| crystal | symmetry | system | method | remark | result |
|---|---|---|---|---|---|
| InAl3As4 | P-43m | As vacancy, in the growth that favours it most | r2SCAN with HSE06 band edges | - | formation energy E_f of the defect with charge -3 for a Fermi level at the top of the valence band 8.12 eV |
| CaMgGe2O6 | C2/c | H interstitial defect | HSE06 hybrid DFT | - | transition level (1−/1+) above Ev 4.27 eV; transition level (1−/1+) below Ec 0.90 eV |
| Sr2SiS4 | P2_1/m | Si vacancy, in the growth that favours it most | r2SCAN with HSE06 band edges | further charges may be stable; By its imaginary polar vibration the perfect crystal would distort at 0 K, and these numbers are for the undistorted form | formation energy E_f of the defect with charge +2 for a Fermi level at the top of the valence band -0.94 eV; formation energy E_f of the defect with charge +1 for a Fermi level at the top of the valence band 0.53 eV; formation energy E_f of the defect with charge 0 for a Fermi level at the top of the valence band 1.84 eV; formation energy E_f of the defect with charge -1 for a Fermi level at the top of the valence band 3.93 eV; formation energy E_f of the defect with charge -2 for a Fermi level at the top of the valence band 4.86 eV; formation energy E_f of the defect with charge -3 for a Fermi level at the top of the valence band 7.48 eV |
| InSiTe3 | C2/m | - | r2SCAN+rVV10 | - | calculated Eg (1L) 1.13 eV; calculated minimum direct band gap of the monolayer 1.18 eV; calculated Eg (monolayer, with SOC) 0.98 eV |
| Pb6O4(BO3)(NO3) | Pmmn | (001) surface, ending in 2 O over N | r2SCAN+rVV10 | - | surface energy σ 0.2 J m-2 |
| HfHTeBr | R3m | - | r2SCAN+rVV10 | - | layer exfoliation energy 19.0 meV/Å²; per-atom exfoliation energy 55 meV atom⁻¹; vacuum level difference between the two sides of the monolayer 0.95 eV; monolayer thickness excluding van der Waals radii 3.83 Å |
| hexagonal YSi2 | - | zirconium dissolved at low concentration | r2SCAN meta-GGA | it replaces Y; with a chemical potential of -1.93 eV for the replaced atom | heat of solution with respect to the pure elemental solute -0.99 eV |
| In2AsP | I-42d | As vacancy, in the growth that favours it most | r2SCAN+rVV10 with HSE06 band edges | further charges may be stable | defect formation energy at mid-gap 1.89 eV |
| γ2-Mn5Al8(02-21) slab | R3m | Mn termination above 2 Al (out of 3 Al), Mn and 2 Al | r2SCAN meta-GGA | - | work function Φ 4.2 eV |
| FeSbS | P21/c | S vacancy, in the growth that favours it most | r2SCAN with HSE06 band edges | - | defect formation energy at mid-gap 2.48 eV |
| C22H24N4NiO8 | P-1 | neutral H vacancy, site 2i at 0.39 0.05 0.91, H-rich | r2SCAN+rVV10 | - | formation energy E_f 1.9 eV |
| YGaO3 | C2/c | (100) surface, ending in Ga over O and 2 O, from the bulk band edges | r2SCAN meta-GGA | - | E_vac − E_CBM 3.8 eV |